Simulation summary

Task: estimate the DFT-PBEsol result for ScFeAl2O6 (P-3m1) (remark: not the ground state).
Answer: magnetic moment per atom 0.50 μ_B/atom

Task: estimate the DFT-PBEsol result for Au<sub>2</sub>CoSn (No. 225) (constrained to the Au<sub>2</sub>PdSn lattice).
Answer: magnetic moment per atom 0.40 μ_B/atom